## V_S–2F complex near the a-HfO₂/monolayer WS₂ interface, d = 1.5 Å from interface 1 into ML WS₂
HISS results
remark: one site in one model; one charge is only metastable; a nearby site is lower; a lower state of another sort isn't counted; includes a wider rearrangement of the stack; the same calculation in HSE06 missed its lab check
transition level above valence band of monolayer WS2 (-2/-3): 2.51 eV